Simulation summary

r²SCAN run on PtSi in Pnma, MnP-type structure, axes b < a < c, in tension along [010], other stresses relaxed (remark: in r2SCAN the structure is unstable, or nearly so, even before it's strained) finished: smallest platinum–silicon separation at maximum stress between atoms that were neighbours at zero strain = 2.4 Å, maximum Pt–Si bond length at peak stress (bonds as defined in the unstrained crystal) = 2.90 Å, smallest silicon–silicon separation at maximum stress between atoms that were neighbours at zero strain = 2.97 Å, d_max(Si–Si) at peak stress over the neighbour pairs of the undeformed lattice = 2.97 Å, smallest platinum–platinum separation at maximum stress between atoms that were neighbours at zero strain = 2.82 Å, d_max(Pt–Pt) at peak stress over the neighbour pairs of the undeformed lattice = 2.98 Å